{"compound": "tetragonal SrRhSi", "space_group": "No. 129", "method": "r2SCAN+rVV10", "Im ε_inter at ħω = 3 eV": 6.7, "Im ε_inter at ħω = 5 eV": 4.5}
{"compound": "hexagonal ScPtIn", "space_group": "No. 189", "method": "DFT (r2SCAN)", "Im ε_inter at ħω = 0.5 eV": 25, "Im ε_inter at ħω = 0.75 eV": 24, "Im ε_inter at ħω = 1 eV": 21, "Im ε_inter at ħω = 1.25 eV": 24, "Im ε_inter at ħω = 1.5 eV": 17, "Im ε_inter at ħω = 2 eV": 25}
{"compound": "tetragonal SrMgRh", "space_group": "No. 129", "method": "DFT (r2SCAN)", "Im ε_inter at ħω = 0.5 eV": 27, "Im ε_inter at ħω = 0.75 eV": 38, "Im ε_inter at ħω = 1 eV": 34, "Im ε_inter at ħω = 1.25 eV": 24, "Im ε_inter at ħω = 1.5 eV": 20, "Im ε_inter at ħω = 2 eV": 16}
{"compound": "tetragonal TiPd6Al", "space_group": "No. 123", "method": "DFT (r2SCAN)", "Im ε_inter at ħω = 3 eV": 17, "Im ε_inter at ħω = 5 eV": 5.5}
{"compound": "SrMgAg4Zn2", "space_group": "R-3m", "method": "DFT (r2SCAN)", "Im ε_inter at ħω = 3 eV": 9.3, "Im ε_inter at ħω = 5 eV": 3.0}
{"compound": "tetragonal SrNiZnGe2", "space_group": "No. 119", "method": "DFT (r2SCAN)", "Im ε_inter at ħω = 0.5 eV": 35, "Im ε_inter at ħω = 0.75 eV": 22, "Im ε_inter at ħω = 1 eV": 12, "Im ε_inter at ħω = 1.25 eV": 9.2, "Im ε_inter at ħω = 1.5 eV": 6.6, "Im ε_inter at ħω = 2 eV": 12}
{"compound": "monoclinic CaPtGe", "space_group": "No. 14", "method": "DFT (r2SCAN)", "Im ε_inter at ħω = 3 eV": 11, "Im ε_inter at ħω = 5 eV": 6.7}
{"compound": "monoclinic Ir3Te4S2", "space_group": "No. 12", "method": "DFT (r2SCAN)", "Im ε_inter at ħω = 3 eV": 20, "Im ε_inter at ħω = 5 eV": 9.0}
{"compound": "orthorhombic Hf5ZrIn6", "space_group": "No. 65", "method": "DFT (r2SCAN)", "Im ε_inter at ħω = 0.5 eV": 25, "Im ε_inter at ħω = 0.75 eV": 19, "Im ε_inter at ħω = 1 eV": 12, "Im ε_inter at ħω = 1.25 eV": 13, "Im ε_inter at ħω = 1.5 eV": 19, "Im ε_inter at ħω = 2 eV": 18}
{"compound": "orthorhombic Tb2RuB6", "space_group": "No. 55", "method": "DFT (r2SCAN)", "Im ε_inter at ħω = 3 eV": 16, "Im ε_inter at ħω = 5 eV": 8.8}
{"compound": "cubic ZrCoPdIn", "space_group": "No. 216", "method": "DFT (r2SCAN)", "Im ε_inter at ħω = 0.5 eV": 11, "Im ε_inter at ħω = 0.75 eV": 30, "Im ε_inter at ħω = 1 eV": 34, "Im ε_inter at ħω = 1.25 eV": 25, "Im ε_inter at ħω = 1.5 eV": 19, "Im ε_inter at ħω = 2 eV": 16}
{"compound": "orthorhombic BaCaZn2", "space_group": "No. 38", "method": "DFT (r2SCAN)", "Im ε_inter at ħω = 0.5 eV": 68, "Im ε_inter at ħω = 0.75 eV": 40, "Im ε_inter at ħω = 1 eV": 29, "Im ε_inter at ħω = 1.25 eV": 22, "Im ε_inter at ħω = 1.5 eV": 17, "Im ε_inter at ħω = 2 eV": 8.7}
{"compound": "tetragonal Ni2AgGa2", "space_group": "No. 127", "method": "DFT (r2SCAN)", "Im ε_inter at ħω = 3 eV": 13, "Im ε_inter at ħω = 5 eV": 11}
{"compound": "tetragonal Ca2Pd3SnGe4", "space_group": "No. 115", "method": "DFT (r2SCAN)", "Im ε_inter at ħω = 0.5 eV": 71, "Im ε_inter at ħω = 0.75 eV": 48, "Im ε_inter at ħω = 1 eV": 25, "Im ε_inter at ħω = 1.25 eV": 18, "Im ε_inter at ħω = 1.5 eV": 18, "Im ε_inter at ħω = 2 eV": 15}
{"compound": "Ba2Mg3ZnSn4", "space_group": "P-4m2", "method": "DFT (r2SCAN)", "Im ε_inter at ħω = 0.5 eV": 26, "Im ε_inter at ħω = 0.75 eV": 12, "Im ε_inter at ħω = 1 eV": 8.3, "Im ε_inter at ħω = 1.25 eV": 7.7, "Im ε_inter at ħω = 1.5 eV": 11, "Im ε_inter at ħω = 2 eV": 18}
{"compound": "orthorhombic Y3Cu8Zn3", "space_group": "No. 71", "method": "DFT (r2SCAN)", "Im ε_inter at ħω = 3 eV": 8.0, "Im ε_inter at ħω = 5 eV": 4.8}